Computed values

DFT-r2SCAN run on rubidium sodium dysprosium oxide RbNaDy2O4 (R-3m) finished: binding energy of a hydrogen-like donor = 99.25 meV, orbital radius of a hydrogen-like donor = 5.4 Å, static permittivity that screens a point charge = 14.0
DFT-r2SCAN run on TlSbO4 (P2/c) finished: binding energy of a hydrogen-like donor = 14.05 meV, orbital radius of a hydrogen-like donor = 33.9 Å, static permittivity that screens a point charge = 15.0
r²SCAN+rVV10 run on MgIn2Se4 (Fd-3m) finished: binding energy of a hydrogen-like donor = 32.0 meV, orbital radius of a hydrogen-like donor = 17.9 Å, static permittivity that screens a point charge = 12.5
r²SCAN+rVV10 run on Sn2Zn3Ge5P6 (I-43m) finished: binding energy of a hydrogen-like donor = 13.9 meV, orbital radius of a hydrogen-like donor = 38.8 Å, static permittivity that screens a point charge = 13.3
DFT-r2SCAN run on Rb4InHf3SbO12 (P3m1) finished: binding energy of a hydrogen-like donor = 61.8 meV, orbital radius of a hydrogen-like donor = 8.4 Å, static permittivity that screens a point charge = 13.5
r²SCAN+rVV10 run on sodium scandium zirconium sulfide NaScZr2S6 (P-31m) finished: binding energy of a hydrogen-like donor = 84.9 meV, orbital radius of a hydrogen-like donor = 5.2 Å, static permittivity that screens a point charge = 17.5
r²SCAN+rVV10 run on Al2HgSiAs4 (I2_12_12_1) finished: binding energy of a hydrogen-like donor = 7.1 meV, orbital radius of a hydrogen-like donor = 72.5 Å, static permittivity that screens a point charge = 14.0
DFT-r2SCAN run on lutetium copper selenide LuCuSe2 (P6_3mc) finished: binding energy of a hydrogen-like donor = 56.2 meV, orbital radius of a hydrogen-like donor = 8.5 Å, static permittivity that screens a point charge = 14.8
DFT-r2SCAN run on Sr4O3F2 (R-3m) finished: binding energy of a hydrogen-like donor = 121.04 meV, orbital radius of a hydrogen-like donor = 4.8 Å, static permittivity that screens a point charge = 13.8
r²SCAN+rVV10 run on Ga3Cd2As3Se2 (Imm2) finished: binding energy of a hydrogen-like donor = 5.4 meV, orbital radius of a hydrogen-like donor = 108.5 Å, static permittivity that screens a point charge = 12.4
r²SCAN+rVV10 run on In6AsP5 (C222) finished: binding energy of a hydrogen-like donor = 5.4 meV, orbital radius of a hydrogen-like donor = 103.3 Å, static permittivity that screens a point charge = 12.9
r²SCAN+rVV10 run on LiIn2Al2As3Se2 (I-4m2) finished: binding energy of a hydrogen-like donor = 18.5 meV, orbital radius of a hydrogen-like donor = 37.9 Å, static permittivity that screens a point charge = 10.3